{"formula": "V_In defect in the interface region of a-Al2O3 on a-In3GaZn2O8", "case": "2.3 Å deep in a-In3GaZn2O8, measured from interface 1", "xc": "HSE06", "remark": "one site in one model; shallow levels aren't counted; the defect moves or rebonds away from this site; includes a wider rearrangement of the stack", "energetically favored charge state with the Fermi level at the top of the valence band of amorphous In3GaZn2O8 [e]": 2, "stable charge state at the CBM of amorphous In3GaZn2O8 [e]": -3}
{"formula": "V_O defect in the interface region of a-HfO2 on a-In3GaZn2O8", "case": "site in the amorphous In3GaZn2O8 film, 6.6 Å off interface 2, bonds to 1 gallium, 1 indium and 1 zinc", "xc": "TASK", "remark": "one site in one model; shallow levels aren't counted; the defect moves or rebonds away from this site; a nearby site is lower; a lower state of another sort isn't counted; a lower structure may be missing", "energetically favored charge state with the Fermi level at the top of the valence band of amorphous In3GaZn2O8 [e]": 2, "stable charge state at the CBM of amorphous In3GaZn2O8 [e]": 0.00}